Within HSE06, Fᵢ-Fᵢ in bixbyite indium oxide in Ia3̄ (charge -1, spin 1/2, about C1 symmetry, nucleus: F with 3 In at 2.19 to 2.26 Å and 3 O at 2.45 to 2.48 Å, part of the defect, 5.3 Å from the atom with the most spin) (remark: in a test radical the isotropic part was over 25% off the all-electron value) is found to have an a_iso(¹⁹F) of 0.04 MHz and a ¹⁹F axial hyperfine parameter (A∥ − a_iso)/2 of 1.47 MHz.
F_N-V_Ga in wurtzite gallium nitride in P6₃mc (charge +1, spin 1, about Cs symmetry, nucleus: F with 3 Ga at 2.08 to 2.11 Å, part of the defect, 3.6 Å from the atom with the most spin) was studied in r2SCAN on HSE06 geometries (remark: the ground state is unsure; in a test radical the isotropic part was over 25% off the all-electron value), where its a_iso(¹⁹F) equals -6.81 MHz and its ¹⁹F axial hyperfine parameter (A∥ − a_iso)/2 equals 0.82 MHz.
Within DD-PBE0 on HSE06 geometries, V_Ge-Fᵢ in diamond-cubic germanium (at the measured lattice, charge -2, spin 1/2, about C1 symmetry, nucleus: F with 1 Ge at 1.80 Å, part of the defect, 2.6 Å from the atom with the most spin) (remark: probably depends on the cell's size; sensitive to the k-mesh) is found to have an a_iso(¹⁹F) of 20.3 MHz, a ¹⁹F axial hyperfine parameter (A∥ − a_iso)/2 of 16.2 MHz and a net spin within the atom's Voronoi cell of 0.020 electrons.
F on O's site next to a vacancy of Si in α-quartz SiO2 in P3221 (charge -2, spin 1/2, about C1 symmetry, nucleus: F with 1 Si at 1.57 Å, part of the defect, 2.68 Å from the atom with the most spin) was studied in r2SCAN on HSE06 geometries (remark: HSE06, which gave the structure, may spread the hole too far; in a test radical the isotropic part was over 25% off the all-electron value), where its a_iso(¹⁹F) equals -14.5 MHz and its ¹⁹F axial hyperfine parameter (A∥ − a_iso)/2 equals 2.20 MHz.
Within r2SCAN on HSE06 geometries, F_O-N_O in beta-gallium oxide in C2/m (charge +1, spin 1/2, on the O site with 3 Ga at a mean 1.91 Å and the O site with 3 Ga at a mean 1.87 Å, about C1 symmetry, nucleus: F with 2 Ga at 1.92 to 2.17 Å, part of the defect, 2.89 Å from the atom with the most spin) (remark: in a test radical the isotropic part was over 25% off the all-electron value) is found to have an a_iso(¹⁹F) of -5.34 MHz and a ¹⁹F axial hyperfine parameter (A∥ − a_iso)/2 of 6.31 MHz.
F on O's site next to interstitial F in InGaZnO4 in P2/m (Ga and Zn ordered in rows, charge +2, spin 1, on the O site with 2 Ga and 2 Zn at a mean 1.99 Å, about C1 symmetry, nucleus: F with 1 Ga at 1.84 Å, part of the defect, 5.86 Å from the atom with the most spin) was studied in HSE06 (remark: the defect's images may have set the spin's place; in a test radical the isotropic part was over 25% off the all-electron value), where its a_iso(¹⁹F) equals -0.59 MHz and its ¹⁹F axial hyperfine parameter (A∥ − a_iso)/2 equals -0.68 MHz.
As_Si-Fᵢ in silicon-I (charge +1, spin 1/2, about Cs symmetry, nucleus: F with 2 Si at 1.73 to 1.84 Å, part of the defect, 1.84 Å from the atom with the most spin) was studied in DD-PBE0 on HSE06 geometries (remark: this charge is never the stable one; probably depends on the cell's size; rough, as it's sensitive to the k-mesh), where its a_iso(¹⁹F) equals 204 MHz and its ¹⁹F axial hyperfine parameter (A∥ − a_iso)/2 equals 6.33 MHz.
N_O-Fᵢ in monoclinic hafnium oxide (charge -1, spin 1/2, on the O site with 3 Hf at a mean 2.08 Å, about C1 symmetry, nucleus: F with 1 N at 2.15 Å, 3 Hf at 2.20 to 2.57 Å and 3 O at 2.34 to 2.46 Å, part of the defect, 2.15 Å from the atom with the most spin) was studied in DD-PBE0 on HSE06 geometries (remark: this charge is never the stable one), where its a_iso(¹⁹F) equals 562 MHz, its ¹⁹F axial hyperfine parameter (A∥ − a_iso)/2 equals 150 MHz and its net spin within the atom's Voronoi cell equals 0.084 electrons.
Within HSE06, F_O-V_Al in corundum (alumina) (charge -1, spin 1/2, about C1 symmetry, nucleus: F with 3 Al at 1.84 to 2.05 Å, part of the defect, 3.1 Å from the atom with the most spin) (remark: in a test radical the isotropic part was over 25% off the all-electron value) is found to have an a_iso(¹⁹F) of -1.29 MHz and a ¹⁹F axial hyperfine parameter (A∥ − a_iso)/2 of 3.53 MHz.
Within PBEsol on HSE06 geometries, the F_C defect in C (carbon) in Fd3̄m (charge -1, spin 1, about C3v symmetry, nucleus: F with 1 C at 1.33 Å, part of the defect, 2.02 Å from the atom with the most spin) (remark: in a test radical the isotropic part was over 25% off the all-electron value) is found to have an a_iso(¹⁹F) of -39.7 MHz and a ¹⁹F axial hyperfine parameter (A∥ − a_iso)/2 of -51.9 MHz.
Within HSE06, Fᵢ-Fᵢ in 4H-silicon carbide (4H polytype, charge -1, spin 1/2, about Cs symmetry, nucleus: F with 1 Si at 1.70 Å, part of the defect, 2.21 Å from the atom with the most spin, mean of 2 alike) (remark: this charge is never the stable one; in a test radical the isotropic part was over 25% off the all-electron value) is found to have an a_iso(¹⁹F) of 316 MHz and a ¹⁹F axial hyperfine parameter (A∥ − a_iso)/2 of 72.1 MHz.
F_O-N_O in zincite (zinc oxide) (charge +1, spin 1/2, about Cs symmetry, nucleus: F with 4 Zn at 2.15 to 2.24 Å, part of the defect, 3.21 Å from the atom with the most spin) was studied in PBEsol on HSE06 geometries (remark: in a test radical the isotropic part was over 25% off the all-electron value), where its a_iso(¹⁹F) equals -11.5 MHz and its ¹⁹F axial hyperfine parameter (A∥ − a_iso)/2 equals 0.33 MHz.
Within r2SCAN on HSE06 geometries, F on O's site next to a vacancy of N in Si2N2O in Cmc21 (charge -1, spin 1/2, about C1 symmetry, nucleus: F with 1 Si at 1.68 Å, part of the defect, 1.68 Å from the atom with the most spin) (remark: in a test radical the isotropic part was over 25% off the all-electron value) is found to have an a_iso(¹⁹F) of 103 MHz and a ¹⁹F axial hyperfine parameter (A∥ − a_iso)/2 of 25.7 MHz.